Calculated properties

Within r²SCAN-D4/SMD//B3LYP-D4, the aqueous oxidation of the Si-Si bond of SiH2(OH)-SiH2CH3 (a cluster model of carbon-doped silicon) by peracetic acid (3 further explicit waters, etchant at 1 mol/L, multistep oxidation) (remark: this method missed its lab check; the change with temperature is unreliable) is found to have a base-10 logarithm of the per-bond Eyring rate in s⁻¹ at 80 °C and an etchant concentration of 1 mol L⁻¹ of 2.2.
Within RPBE//rev-vdW-DF2, the dissociation step *CC(O)CHC(C)O → *CC(O)CHCO + *C on the (111) facet of Mo (remark: not checked against measurements) is found to have a ΔEr (each adsorbed species calculated separately) of -0.33 eV.
An O atom (bonded to 1 In and 3 Zn; 2.69 Å from the defect) at interstitial H (charge -1; as H on metal; nearest metals Zn at 1.7 Å, In at 1.9 Å, Zn at 2.5 Å, In at 2.9 Å and Zn at 3.2 Å) in a-In–Ga–Zn–O with cation ratio In:Ga:Zn = 1:1:4 was studied in LAK on r²SCAN geometries (remark: such values missed their lab check; a learned potential made the glass; usually not the lowest form at this charge), where its ¹⁷O quadrupole coupling C_Q (eQV_zz/h) equals 3.04 MHz.
Within B2GP-PLYP-D3(BJ)//ωB97X-D3(BJ), the gas-phase dissociative electron attachment e⁻ + AlCl3(SMe2) → AlCl2(SMe2)⁻ (as loosely held pieces) + Cl (remark: not checked against measurements) is found to have an Eth (thermochemical, 0 K) of 3.62 eV.
Slip by 1/2[1-10] on (110) in AlN (space group F-43m) was studied in LDA on r²SCAN geometries (remark: not checked against measurements), where its unstable stacking fault energy γ_usf with relaxation only normal to the slip plane equals 3262 mJ/m².
Within rev-vdW-DF2, the reaction Ti(CH3CH(CH3)O)(NH3)* → Ti(CH3CH(CH3)O)* + NH3* on N/Ti-terminated TiN(100) is found to have a r(Ti···N) of the scissile bond in the transition structure of 2.71 angstrom, a rigid-slab imaginary frequency at the first-order saddle point, given as a positive number of 143 1/cm, a Bader charge on the adsorbate in the transition state (net) of 0.23 e and a zero-point energy correction to the forward activation energy of -0.01 eV.
Within r²SCAN, GaN with 6.25% cation-site Si doping compensated by 2.08% cation-site vacancies in the layered-hexagonal (h-BN-type) phase, layers held planar (stress-free, one quasi-random Ga44Si3N48 cell) (remark: not checked against measurements) is found to have a cell length a of 3.276 angstrom and a lattice constant c of 4.760 angstrom.
The reaction O-H* + HfCp(NMe2)3 → O-Hf(C5H5)(NMe2)2* + HNMe2 (HfCp(NMe2)3 = (cyclopentadienyl)tris(dimethylamido)hafnium) at a full inhibitor layer of acetylacetone (enol) (bound by Hacac + OH* → C5H7O2* + H2O; 3.3 per nm²), less one molecule per cell, on amorphous HfO2 surface with an OH density of 6.7 nm⁻² (1.19 nm² cell, gas at 10 Pa) was studied in transition-state theory on HSE06-D3(BJ)//r²SCAN+rVV10 (remark: not checked against measurements; a surface atom is drawn up, over an unknown barrier; an unconfirmed saddle; one patch of a glass that a learned potential made; with estimated vibrations), where its log10 of the net rate per site in s⁻¹ at 150 °C, ignoring competing reactions equals -14.6, its log10 of the net rate per site in s⁻¹ at 250 °C, ignoring competing reactions equals -12.7 and its log10 of the net rate per site in s⁻¹ at 350 °C, ignoring competing reactions equals -11.4.